DFT results

Q: What does DFT-PBEsol give for HfNbSe₆Sr₂ in P4/mmm?
A: The density of electronic states g(E) within roughly 0.2 eV on either side of the Fermi level is 0.282 states/eV per atom.

Task: estimate the DFT (LDA) result for C40 Si₂Ti in P6₂22 (3 GPa).
Answer: density of electronic states g(E) within roughly 0.2 eV on either side of the Fermi level 0.391 states/eV per atom

Task: estimate the DFT-PBEsol result for CaHfN₂ in P4/nmm.
Answer: direction-averaged hole mass mh (harmonic mean) 0.578 m₀, Hill-averaged shear modulus GH 27.94 GPa, Young's modulus (Voigt–Reuss–Hill average) 78.15 GPa, single-crystal elastic constant C11 146.3 GPa and single-crystal elastic constant C12 141.2 GPa

Task: estimate the DFT (r2SCAN) result for FeNaS₂ in I4̄2d.
Answer: formation energy from the elements -0.91 eV atom⁻¹

Q: What does DFT-PBEsol give for Ca₃Cd₂Cu₂P₄ in P3̄m1 (remark: doubtful: the gap is so narrow that the bands may be inverted)?
A: The average electron effective mass is 0.79 m₀.

Task: estimate the PBEsol+DMFT result for VW2Se6 in P-31m.
Answer: largest long-lived d-shell local moment in the paramagnetic state 0.398 Bohr magnetons, instantaneous d-shell moment (maximum over sites) 1.935 Bohr magnetons and mass enhancement factor 1.200

Q: What does r2SCAN+rVV10 give for Cd4HgSeTe4 in I4mm?
A: The volume per atom is 26.7 A^3/atom.

Task: estimate the DFT (r2SCAN) result for Co₄Cu₂NiRh in P4/mmm.
Answer: net spin moment 1.18 Bohr magnetons per atom

Task: estimate the vdW-DF-C09 result for InMg₅Pd in P4/mmm.
Answer: density of electronic states g(E) within roughly 0.2 eV on either side of the Fermi level 0.347 states/eV per atom

Q: What does DFT-PBEsol give for Ca₂Sb₂Sr₂Te in I4/mmm?
A: The formation energy from the elements is -0.95 eV atom⁻¹.

Task: estimate the DFT-PBEsol result for FeIrNbNi in Pmmm (-1.5% biaxial strain parallel to (001)).
Answer: volume per atom 12.8 A^3/atom

Task: estimate the PET-OMat-S (machine-learned potential) result for Sn₄V in I4̄2m (uniaxial [100] strain of +2%, laterally clamped).
Answer: energy relative to the unstrained structure 0.356 meV per atom and tension-positive uniaxial stress 0.952 GPa

Q: What does DD-RSH-CAM+SOC give for C₈H₁₉AlCl₂N₂ in P2₁?
A: The calculated min. direct gap is 7.864 eV.

Q: What does r2SCAN+rVV10 give for Pt₂S₂Se₄Sn in P3m1 (remark: doubtful: it includes the strain energy of another functional's geometry)?
A: The formation energy from the elements is -0.47 eV atom⁻¹.

Q: What does DFT-PBEsol give for Cd₃GeS₃Te in Amm2?
A: The volume per atom is 25.3 A^3/atom.

Task: estimate the rSCAN result for Ba2GeS3 in C2/c (on the lattice of Sr2GeS3).
Answer: median optical excitation energy 5.113 eV

Q: What does hybrid DFT (HSE06) give for Cu₂Ru₃Ti₂W in P4mm?
A: The calculated band gap is 0.00 eV.

Task: estimate the AK13 result for Sn3O4 in P21/c (+1.5% uniaxial strain along [001], other dimensions held).
Answer: average electron effective mass 0.66 m₀

Q: What does r2SCAN+D3(BJ) give for Ag2AlBSe4 in I-4?
A: The average electron effective mass is 0.16 m₀.

Task: estimate the CHGNet 0.3.0 (machine-learned potential) result for Al₂Te₃ in Imm2.
Answer: Hill-averaged shear modulus GH 6.35 GPa, Young's modulus (Voigt–Reuss–Hill average) 17.31 GPa, VRH Poisson's ratio 0.363, longitudinal wave speed cL in a polycrystal 2.601 km/s, shear sound speed (polycrystalline) 1.206 km/s and elastic Debye temperature θD 125.8 K

Q: What does DFT-PBEsol give for Au7Ni2 in P-31m?
A: The lowest optical-branch frequency at the BZ center (negative for an imaginary mode) is 51.21 cm-1.

Q: What does PET-OMat-S (machine-learned potential) give for GeIrV in P4̄2m (fixed TaIrGe cell)?
A: The bulk modulus K is 104 GPa.

Q: What does MACE-MPA-0 (machine-learned potential) give for Au₃MnTi₄ in P4/mmm?
A: The Hill-averaged shear modulus GH is 31.11 GPa, the Young's modulus (Voigt–Reuss–Hill average) is 86.26 GPa, the single-crystal elastic constant C11 is 174.0 GPa, the single-crystal elastic constant C12 is 81.08 GPa, the single-crystal elastic constant C13 is 122.1 GPa and the single-crystal elastic constant C33 is 142.7 GPa.

Task: estimate the RPA@r2SCAN result for HgO in P63mc (remark: doubtful: it includes the strain energy of another functional's geometry).
Answer: structural energy difference relative to the Pnma form 145.5 meV per atom

Task: estimate the r2SCAN+rVV10 result for O₇SnSr₃Ti in I4mm.
Answer: volume per atom 13.5 A^3/atom

Task: estimate the DFT-PBEsol result for Rb2Al2As2O in C2/m.
Answer: calculated min. direct gap 1.802 eV

Q: What does rev-vdW-DF2 give for MoS₄Te₂W₂ in Cm (uniaxial strain ∥ [010]: -2%)?
A: The direction-averaged hole mass mh (harmonic mean) is 0.969 m₀, the energy relative to the unstrained structure is 5.016 meV per atom and the tension-positive uniaxial stress is -3.940 GPa.

Task: estimate the PET-OMat-S+D3(BJ) (machine-learned potential) result for Hg4CdSe4Te in Imm2.
Answer: volume per atom 30.5 A^3/atom

Task: estimate the rev-vdW-DF2 result for Al₂Se₁₁Si₄ in P1̄.
Answer: direction-averaged hole mass mh (harmonic mean) 1.501 m₀

Task: estimate the SOGGA result for SiTiZr in Pnma.
Answer: formation energy from the elements -0.86 eV atom⁻¹

Q: What does rev-vdW-DF2 give for corundum-type Mg₄O₉Ta₂ (-1% biaxial strain parallel to (112̄0))?
A: The calculated min. direct gap is 4.271 eV.

Task: estimate the B3LYP result for CaMgAsO4F in C2/c.
Answer: calculated min. direct gap 6.508 eV